DFT results

| compound | symmetry | theory | result |
|---|---|---|---|
| Na3La2TiS6 | C2/m, monoclinic | DFT-r2SCAN | energy above hull 56 meV/atom; cohesive energy 4.69 eV/atom; density 3.48 g/cm³ |
| TmRh3B2 | P6/mmm | DFT-r2SCAN | shear modulus 115 GPa; Young's modulus 297 GPa; Poisson ratio 0.29; density 10.7 g/cm³; hydrostatic bulk modulus 231 GPa; universal anisotropy index 0.21 |
| U3Ni3Sn4 | I-43d | DFT-r2SCAN | reflectance (450 nm) 44 %; reflectance (550 nm) 46 %; reflectance (633 nm) 50 %; reflectance (650 nm) 50 % |
| Ag2SnSeS2 | Cmc21, orthorhombic | GW (G0W0@r²SCAN) | quasiparticle weight at valence top 0.73; quasiparticle weight at conduction bottom 0.76 |
| Ru3Pt | P-6m2, hexagonal | DFT-r2SCAN | colour CIELAB (L*) 87; colour CIELAB (a*) 1; colour CIELAB (b*) -1; colour CIELAB (C*) 2 |
| Li2CdIrF8 | Cmmm, orthorhombic | DFT-r2SCAN | magnetisation 0.080 T |
| EuPtCd | Pnma | DFT-r2SCAN | plasma frequency 3.32 eV; rms Fermi velocity 4.16 ×10⁵ m/s; resistivity times mean free path 21.2 ×10⁻¹⁶ Ω m²; lowest plasma frequency 3.12 eV; highest plasma frequency 3.62 eV; resistivity times mean free path along best axis 17.8 ×10⁻¹⁶ Ω m² |
| CsRb2Pb2F7 | C2/m, monoclinic | DFT-r2SCAN | electron density of states mass 0.77 m_e; effective density of conduction states at 300 K 1.7e+19 per cm³; distance to the next conduction band 1.00 eV; hole mass 0.87 m_e; hole density of states mass 1.1 m_e; effective density of valence states at 300 K 3.1e+19 per cm³ |